Simulation summary

HSE06 ΔSCF on r²SCAN+rVV10 geometries run on hydroxylated α-Al₂O₃(0001) surface with 15.3 bridging OH groups per nm², Al atom (in C2H6AlO; bonded to O and C, and to 2 O of the surface) of the adsorbed product of the step O-AlMe2* + H2O2 → O-AlMe(OMe)* + H2O (earlier: AlMe3 monomer binds at O-H and loses Me as CH4), coverage = 0.73/nm2 (remark: its lab check passed, but had no case like this; its calibration, in a metal, may not carry over; the product may have lower forms) finished: core-level Al 2p3/2 binding energy (from the vacuum level of the adsorbate-free surface, calibrated to one measured line) = 77.43 eV